{"compound": "fluorinated wurtzite ZnO(10-10), with 11.9 F per nm²", "system": "ligand transfer F* + BFCl2 → Cl* + BF2Cl, which hands Cl to a top Zn atom (originally bonded to 4 F and 1 O), 1.34 nm² cell", "method": "r²SCAN+rVV10", "remark": "not checked against measurements; the surface is metastable, as it has a lower form", "adsorption energy E_ads prior to reaction, with negative values for exothermic adsorption [eV]": -1.18, "reaction energy from the separated reactants to the separated products [eV]": -1.17, "reaction energy from the separated reactants to the adsorbed products, before desorption [eV]": -2.25, "desorption energy (E_des) of the gas-phase product [eV]": 1.08}
{"compound": "the aqueous cleavage of the Si-O bond of SiF3-OZr(OH)3 (a cluster model of a silicate of Zr) by water", "system": "3 further explicit waters, in pure water, associative path", "method": "ωB97M-V/C-PCM//B3LYP-D4", "remark": "this method missed its lab check; includes the metal's uptake of water; the metal may hold too few waters; forms with a further bridge, which can be much lower, were left out", "Gibbs energy change ΔG for forming the prereaction complex from the separated reactants at 25 °C [kJ/mol]": -62.5, "free energy of TS1 (Si–O formation with H transfer) relative to the isolated reactants at 25 °C [kJ/mol]": -35.8, "ΔG(INT1, adduct) at 25 °C relative to separated reactants [kJ/mol]": -62.3, "Gibbs energy ΔG at 25 °C of transition state 2 (2 hydrogen transfers) referenced to infinitely separated reactants [kJ/mol]": -15.6, "G(INT2, adduct) − G(separated reactants) at 25 °C [kJ/mol]": -48.0, "G_rel of the 3rd TS (Si-O bond-forming step, T = 25 °C, zero at separated reactants) [kJ/mol]": -24.3}
{"compound": "dissociation of adsorbed SiCl3CH2CHCH2 into adsorbed SiCl2CH2CHCH2 and Cl on Ni/Si-terminated NiSi(010) (b < a < c setting)", "method": "rev-vdW-DF2", "remark": "the saddle is mainly another motion than the bond's breaking", "silicon-chlorine distance in the activated complex (bond being broken) [Å]": 2.10, "imaginary frequency of the transition state (magnitude, rigid slab) [1/cm]": 76, "net QTAIM charge on the adsorbate in the transition state [e]": -1.40, "ZPE correction to E_a,fwd [eV]": -0.03}
{"compound": "amorphous ternary oxide containing gallium and zinc in a mole ratio of 1 to 1", "system": "Zn atom (bonded to 4 O; 2.56 Å from the defect) at interstitial H (charge -1; as a hydroxyl; nearest metals Zn at 2.2 Å, Zn at 2.3 Å, Ga at 2.4 Å, Ga at 2.5 Å and Zn at 2.6 Å)", "method": "LAK on r²SCAN geometries", "remark": "such values missed their lab check; a learned potential made the glass; metals trap two of the electrons; includes a lasting rearrangement of the glass", "QCC C_Q for Zn-67 [MHz]": 20.9}
{"compound": "c-Si", "system": "chromium at a substitutional site", "method": "DD-RSH-CAM", "remark": "may be too deep; unreliable, as a larger cell changes the relaxation energy greatly; this method missed its lab check on levels", "Franck-Condon shift d_FC for capture of a hole by a center of charge -1 [eV]": 0.19}
{"compound": "homogeneous gas-phase protolytic reaction between BBr2OCH3 and CH3OH producing BBr(OCH3)2 and HBr", "method": "ωB97X-D3(BJ)", "ΔS_r(T = 298 K, P = 1 bar) [J/(mol K)]": -22.7, "zero-point energy difference (products minus reactants) [kJ/mol]": -7.1}
{"compound": "HfO2(-111) (monoclinic, hydroxylated, terminal OH 2.3/nm², bridging OH 2.3/nm²)", "system": "band of the Hf-O stretch of OH bonded to two Hf (mixed with the bend of OH bonded to two Hf; one mode per cell) at the reacting site after the step (O)2HfCl2* + H2O → (O)2HfCl(OH)* + HCl (earlier: HfCl4 binds at O-H and loses Cl as HCl, then the grafted group loses Cl as HCl to another O-H), 1.3 nm² cell", "method": "r²SCAN+rVV10", "remark": "such values missed their lab check in r2SCAN+rVV10; the product may have lower forms", "harmonic wavenumber [1/cm]": 560}
{"compound": "corundum (Al2O3)", "system": "aluminum-site beryllium, charge +2, spin 3/2, about C3 symmetry, nucleus: O with 4 Al at 1.87 to 2.03 Å, 2.47 Å from the atom with the most spin, mean of 3 alike", "method": "hybrid DFT (HSE06)", "¹⁷O principal hyperfine coupling constant (smallest in magnitude) [MHz]": 1.46, "principal component of A(¹⁷O) with the second-largest magnitude [MHz]": 1.55, "largest-magnitude principal value of the ¹⁷O hyperfine tensor [MHz]": -23.2, "core spin-polarisation contribution to A_iso(¹⁷O) [MHz]": 6.84}
{"compound": "amorphous silicon nitride with excess silicon and 13 at.% incorporated H (SiN:H, simulated as Si52N56H16)", "system": "reaction Si-H + HCl → Si-Cl + H2 of one molecule with one Si-H bond, at one 1.48 Å bond picked as typical, with the attacked Si bonded to 1 H and 3 N, and the leaving H to 1 Si", "method": "r²SCAN+rVV10", "remark": "barely checked against measurements; the glass is a bond-switching model; probably about 0.2 eV too low, to judge by coupled cluster on molecules", "TS energy (relative to the isolated molecule and bare glass) [eV]": 1.27, "transition-state energy above the molecule's lowest state beside the bond [eV]": 1.73}
{"compound": "wurtzite GaN", "system": "gallium-site iron neighboring lithium at an interstitial site, charge +1, spin 5/2, about Cs symmetry, nucleus: Fe with 4 N at 1.96 to 1.99 Å, part of the defect and with the most spin", "method": "hybrid DFT (HSE06)", "Voronoi spin population of the atom [electrons]": 4.141, "s-orbital spin population in the atom's PAW sphere [electrons]": 0.017, "local p-channel spin population (PAW-sphere projection) [electrons]": 0.089, "d contribution to the site's PAW-sphere spin magnetisation [electrons]": 3.943}
{"compound": "InAs (111)B (clean, 2x2 reconstruction)", "system": "reaction HCl(g) → Cl* + H* (dissociative adsorption) at two atoms of one trimer (bare As and bare As), 1.92 nm² cell", "method": "r²SCAN+rVV10", "ΔE_ZPE of the intrinsic activation barrier (adsorbed state → TS) [eV]": -0.03, "zero-point energy correction to the transition-state energy relative to the separated reactants [eV]": 0.00, "ΔZPE_ads before reaction [eV]": 0.03, "zero-point correction to ΔE_rxn, from the separated reactants to the product [eV]": 0.03}
{"compound": "Ge(100)-(2×1) slab fully I-capped at the dimers, one I per dimer atom", "system": "etch step (*Ge)2(*GeI)GeI + H2O(g) → (*Ge)2GeI(OH) + *GeHI (H2O breaking the Ge-Ge dimer bond), 1.28 nm² cell", "method": "HSE06-D3(BJ)//r²SCAN+rVV10", "remark": "not checked against measurements", "adsorption energy E_ads prior to reaction, with negative values for exothermic adsorption [eV]": -0.21, "reaction energy relative to the separated reactants [eV]": 1.21}
{"compound": "Ti2AlC", "space_group": "P6_3/mmc", "system": "V_Al–N complex, N next to 2 Al and 2 Ti", "method": "r²SCAN+rVV10 on rescaled r²SCAN geometries", "remark": "not checked against measurements", "E_b of interstitial N to the vacancy (no ZPE, E_b > 0 for attraction) [eV]": 0.14, "energy released when the vacancy captures an interstitial N atom (positive if exothermic, with r²SCAN zero-point correction) [eV]": 0.16}
{"compound": "Ta2C", "space_group": "P-3m1", "system": "Pt migration by the vacancy mechanism, on Ta's site, paired with a vacancy of Ta, rich limits set by the pure elements or spontaneous vacancies, ignoring other compounds", "method": "PBEsol on r²SCAN geometries", "remark": "the same calculation in r2SCAN missed its lab check; diffusion in real samples may be far faster", "Q with thermal equilibrium vacancies (Ta-rich limit) [eV]": 7.47, "Q with thermal equilibrium vacancies (C-rich limit) [eV]": 6.47}
{"compound": "PtSSe stacked AbC BaC on a ZrS2 layer, its S side down and Se side up (S-Pt-Se)", "system": "sites lettered from the bottom, anions in capitals, strained to a common lattice", "method": "r²SCAN+rVV10", "remark": "not checked against measurements", "valence-band maximum (VBM) energy referenced to the upper vacuum level, at a fraction 0.25 of the path from Γ to K [eV]": -5.719, "contribution of layer 1 from the bottom to the valence band maximum [%]": 17, "contribution of layer 2 from the bottom to the valence band maximum [%]": 83, "M-valley conduction band edge E_c relative to the vacuum level on the upper side [eV]": -4.781, "projected weight of the lowest-energy conduction band state on layer 1 from the bottom [%]": 99, "projected weight of the lowest-energy conduction band state on layer 2 from the bottom [%]": 1}
{"compound": "amorphous multicomponent oxide with In, Ga and Zn cations in a mole ratio of 3:1:1", "system": "O atom (bonded to 2 In, 1 Ga and 1 Zn; to 2 In and 1 Ga without the defect; 2.43 Å from the defect) at an O vacancy with one H 2.9 Å away (charge -1; as H on metal; the missing O was bonded to 2 In, 1 Ga and 1 Zn; the metals nearest to the vacant site are In at 1.4 Å, Ga at 1.7 Å, In at 2.5 Å, Zn at 2.5 Å and In at 3.6 Å)", "method": "DFT (r2SCAN)", "remark": "such values missed their lab check; a learned potential made the glass; metals trap two of the electrons, and in HSE06 such forms are almost never as stable as charge +1; the sign means little, as η is near 1", "oxygen-17 quadrupolar coupling C_Q [MHz]": 3.43, "electric field gradient asymmetry parameter": 0.94}